Simulation summary

According to DFT (r2SCAN), InGa3AsP3 (Amm2) has a ρ of 4.601 g/cc, a nearest-neighbor distance averaged over all atoms of 2.411 Å, a lattice constant a of 3.961 Å, a length of lattice vector b of 7.964 Å, a lattice constant c of 11.25 Å and a ⟨d⟩ from the P site to its 4 NNs of 2.422 Å.
According to DFT (r2SCAN), Cu2Ga2Sr3O5Se2 (I4/mmm) (ε_[100] = -0.5%, uniaxial) has an atomic volume of 15 Å³/atom.